Within r2SCAN+rVV10, trigonal RuAgF$_6$ (P-31c, trigonal) is found to have a largest atomic spin magnetic moment of 1.768 Bohr magnetons.

orthorhombic MnRu$_3$ (Pmmn, orthorhombic) was studied in r²SCAN, where its length of lattice vector a equals 4.181 Å, its cell parameter along the b axis equals 5.320 Å, its lattice constant c equals 4.618 Å, its mass per unit volume equals 11.58 g/cm^3, its nearest-neighbor distance averaged over all atoms equals 2.573 Å and its shortest interatomic distance equals 2.559 Å.

Sn4Zn4Te5Se3 (Cmm2) was studied in rev-vdW-DF2 (remark: doubtful: the k-mesh, or the interpolation on it, may be too coarse), where its R(589 nm) equals 50.24 %, its index of refraction n for 589 nm light equals 3.375 and its absorption index k at 589 nm equals 2.826.

Within MS1, a substitutional As impurity at the P site (AsP) in a sheet of RhPCl$_2$ (1/9 substitution) (remark: doubtful) is found to have a valence band maximum below the vacuum level of 7.15 eV.

orthorhombic BaCa$_5$As$_6$ (Amm2, orthorhombic) was studied in PET-OMat-S (machine-learned potential), where its bulk modulus equals 41 GPa.

Within GGA-PBEsol, a substitutional Ta impurity at the Mo site (TaMo) (site 1 of 2) in triclinic Hg$_2$Mo$_2$O$_7$ (P-1, triclinic) (1/8 substitution) is found to have an energy of substitution of -0.98 eV.

Neutral O at an interstitial site (O$_{\mathrm{i}}$) in orthorhombic Hf$_3$Zr$_3$CN$_5$ (Pmm2, orthorhombic) (relative to the pure elements, supercell of 24 atoms) was studied in SevenNet-0 (machine-learned potential), where its formation energy E$_f$ equals -0.47 eV.

rhombohedral SrNiH$_6$ (R-3m, rhombohedral) was studied in MACE-MPA-0+D3(BJ) (machine-learned potential), where its formation energy equals -0.34 eV per atom.

Within LDA, a substitutional Ge impurity at the Bi site (GeBi) in cubic Ba$_3$BiO (Pm-3m, cubic) (1/8 substitution) (remark: doubtful: it includes the strain energy of another functional's geometry) is found to have an energy of substitution of 0.73 eV.

Within r²SCAN, a neutral Ni monovacancy (VNi) (next to 1 Ca and 11 Ni) in tetragonal CaNi$_8$ (I4/mmm, tetragonal) (Ca-rich case, periodic cell with 27 atoms) is found to have a formation energy E$_f$ of 0.98 eV.

Within GGA-PBEsol, the (0001) surface of Pt7Pd2 (P-31m) (6.8 Å film) is found to have a work function Φ of 5.89 eV.

Within LDA, the (101) surface of TaPt (P4/mmm) (18.4 Å film) is found to have a work function Φ of 5.14 eV.